Computed values

With r2SCAN+rVV10, we obtain for a surface Al atom (bonded to 2 F and O, and to F of the adsorbate; 0.2 Å below the adsorbate-free surface's top heavy atom) beside intact adsorbed BF3 on amorphous Al2O3 surface with F at an areal density of 7.2 atoms/nm² (surface coverage 0.90 nm⁻²) (remark: one small patch, and a learned potential made the glass; the surface is metastable, as it has a lower form; a bond of the surface opens) a shortest Al–F bond length of 1.64 Å, a maximum Al–F bond length of 1.66 Å, a r(Al-O) of 1.77 Å and a bond length between surface Al and adsorbate F of 1.80 Å.